Simulation summary

MACE-MPA-0 (machine-learned potential) run on (11-20) SrCoNi2 surface [R-3m], 4.0 Å film finished: surface formation energy = 1.24 J/m2
r2SCAN+SOC run on (10-10) Hf6GaBi2 surface [P-62m], 19.7 Å film finished: work function φ = 3.82 eV